First-principles data

At the DFT-r2SCAN level, Hf3ZrC2S2 [P3m1] shows a formation energy per atom of -1.51 eV per atom. According to r2SCAN+rVV10, RbLaPuCl6 [P-31c] has a lanthanum site moment of 0.09 μB and a plutonium site moment of 5.34 μB. According to DFT-r2SCAN, zinc succinate (ZnH4C4O4) [C2, monoclinic] has an electric field gradient V_zz at Zn of 0.93 ×10²¹ V/m², an EFG asymmetry parameter η at the Zn site of 0.62, an unsigned quadrupole coupling constant (QCC) of Zn of 2.75 MHz and a highest zero-field quadrupole resonance frequency of the Zn nuclei of 0.775 MHz. According to r2SCAN+rVV10, Ba2ZnAsN [P21/m] has an electron band mass of 0.75 m_0. According to DFT-r2SCAN, YIrGa [Pnma] has a volume of 18.9 Å³/atom. At the DFT-r2SCAN level, C2SbSc4Si [P-6m2, hexagonal] shows a shortest Sc–C bond length of 2.26 Å, a shortest Sc–Si bond length of 2.89 Å and a shortest Sc–Sb bond length of 3.12 Å. According to DFT-r2SCAN, sodium orthoplumbate (Na4PbO4) [P-1, triclinic] has an average volume of sodium atoms by Bader partitioning of 9.1 Å3, an average volume of lead atoms by Bader partitioning of 20.1 Å3 and an average volume of oxygen atoms by Bader partitioning of 20.3 Å3. According to DFT-r2SCAN, Ba2PdRhSn4 [Amm2, orthorhombic] has a modulus of rigidity (G) of 22.2 GPa, an E-modulus of 58.9 GPa, a ν of 0.32, a crystal density of 7.29 g cm⁻³, a bulk modulus of elasticity of 53.9 GPa and a universal elastic anisotropy (A_U) of 1.3. At the DFT-r2SCAN level, AlHfNTi2 [P4/mmm, tetragonal] shows an average Bader charge of Hf of 1.06 e, an average Bader charge of Ti of 1.10 e, an average Bader charge of Al of -1.19 e and an average Bader charge of N of -2.07 e. According to DFT-r2SCAN, Y5RhZn4 [P4/mmm] has a color coordinate L* of 74, a CIE 1976 a* coordinate of 2, a b* (CIELAB color) of 0.00 and a CIELAB chroma of 2. At the DFT-r2SCAN level, Al5LaPd2 [Immm, orthorhombic] shows an imaginary part of the interband dielectric function at 3 eV of 14 and an imaginary part of the interband dielectric function at 5 eV of 7.0. At the DFT-r2SCAN level, FeRh4ZnAl2 [P4/mmm] (remark: metallic, and in good metals electrons carry most of the heat) shows a bulk/shear modulus ratio of 1.93, a speed of longitudinal sound waves of 6.25 km s⁻¹, a shear sound velocity of 3.46 km s⁻¹, a Debye velocity of 3.86 km s⁻¹, a T_Debye of 485 K and a minimum lattice thermal conductivity of 1.3 W/m-K.